Calculated properties

In the lab, GaAs (F-43m) shows a band gap of 1.42 eV (sphalerite, 298 K), a band gap of 1.4 eV (cubic, 298 K) and a density of 5.316 g/cm³ (zincblende, 300 K). We ran HSEsol on zincblende GaAs in F-43m and found that its theoretical direct band gap is 1.42 eV, its theoretical Eg^SOC is 1.30 eV, its theoretical density is 5.39 g cm⁻³ and its ΔE vs. competing phases is -450 meV atom⁻¹.
We ran HSE06 on orthorhombic BaY2MgO5 in Immm and found that its theoretical direct band gap is 4.49 eV, its theoretical Eg^SOC is 4.49 eV, its theoretical density is 5.66 g cm⁻³ and its ΔE vs. competing phases is 28 meV atom⁻¹.
Experimentally, SrCu2O2 (I41/amd) has a band gap of 3.3 eV (298 K) and a density of 5.54 g/cm³ (single crystal, X-ray density, X-ray diffraction). We ran HSE06 on SrCu2O2 in I41/amd and found that its theoretical direct band gap is 3.23 eV, its theoretical density is 5.54 g cm⁻³ and its ΔE vs. competing phases is -8 meV atom⁻¹.
When Sb2TeBr in R-3m is calculated with r2SCAN+rVV10, the theoretical direct band gap is 0.14 eV.
When AgMg2InSe4 in I-42m is calculated with r2SCAN+rVV10, the theoretical direct band gap is 1.69 eV.
Measurements on Sr2ZnGe2OS6 (P-421m) find a band gap of 3.0 eV (tetragonal). When melilite-type Sr2ZnGe2OS6 is calculated with HSE06, the theoretical direct band gap is 3.67 eV.
When orthorhombic CdZn2Te3 in Imm2 is calculated with HSE06, the theoretical direct band gap is 1.97 eV.
We ran HSE06 on ScTa(PO4)2(SO4) in Cc and found that its theoretical direct band gap is 4.93 eV and its theoretical Eg^SOC is 4.88 eV.